Calculated properties

Within r2SCAN with HSE06 band edges, V_O in ordered Mg₀.₅Cd₀.₅O (Cm, #8) (site 2a at 0.31 0 0.46, in the growth that favours it most) (remark: further charges may be stable) is found to have a formation energy (E_F = E_g/2) of 0.47 eV. Ba vacancy in Ba2SrUO6 (R-3) (in the growth that favours it most) was studied in r2SCAN with HSE06 band edges (remark: The perfect crystal gains by a distortion that a defect or a carrier set off in another calculation, so it is probably unstable at 0 K, and these numbers are for the undistorted form), where its formation energy (E_F = E_g/2) equals 1.22 eV.